Simulation summary

compound; symmetry; method; spectral width of the indefinite-permittivity range [eV]; mean ε2 over 800–2500 nm (interband only, no Drude term)
Ti₃Fe₂Ag; P4/mmm; r²SCAN; 0.00; 39
SrMg2In; Cmcm; r²SCAN; 0.00; 34
YMg₄Ni; Pmma; r²SCAN; 0.00; 42
Y₃Te₂S₂; C2/m; r²SCAN+rVV10; 0.12; 4.1
Y₂Cu₃Ga; Fmmm; r²SCAN; 0.00; 44
LaMg₂Pt₄Al; R-3m; r²SCAN; 0.00; 50
CaSc₄Rh₅; P4/mmm; r²SCAN; 0.00; 39
Ba₂PdZn₃Ga₄; P-4m2; r²SCAN; 0.00; 36
ThCu₂In; P6₃/mmc; r²SCAN; 0.00; 35
Ca₃Ni₂Ga₄; C2/m; r²SCAN; 0.00; 37
LaAgZn; Pnma; r²SCAN; 0.00; 51
LiRh₃; Imm2; r²SCAN; 0.00; 63
La₃Pd₄; Cmcm; r²SCAN; 0.00; 33
CaHfRh; P4/nmm; r²SCAN; 0.00; 19
Ag₂Zn₅Al; Pbam; r²SCAN; 0.00; 48
Sr₂IrPdIn₄; Amm2; r²SCAN; 0.00; 30
YPdAl₃; Pnma; r²SCAN; 0.00; 34
ordered PdIn₀.₅Ga₀.₅; P2₁; r²SCAN; 0.00; 30
ordered Zr₀.₅Ti₁.₅Mo; P4/mmm; r²SCAN; 0.00; 53
Sc₆PtSb₂; P-62m; r²SCAN; 0.00; 28
Ba₂CaAg₃Sn₄; P-4m2; r²SCAN; 0.00; 23
BaGa; R-3m; r²SCAN+rVV10; 0.00; 21
Mg₂Zr₃Pd₃; P6₃/mcm; r²SCAN; 0.00; 44
Sc₄MgAg; P4/mmm; r²SCAN; 0.00; 30
Tm2In; P63/mmc; r²SCAN; 0.00; 25
CaIn₄; C2/m; r²SCAN; 0.00; 42
Au₂Zn₃Sn₂; P6₃/mmc; r²SCAN; 0.00; 48
Ca₂Pd₃AgSn₄; P-4m2; r²SCAN; 0.00; 30
Y₂AgTe; Cmcm; r²SCAN+rVV10; 0.00; 27
La₆Zn₅Sb; Cmmm; r²SCAN; 0.00; 38
Y₂PS; P4/mmm; r²SCAN; 0.00; 3.3
PdCu₆Sn; P-6m2; r²SCAN; 0.00; 47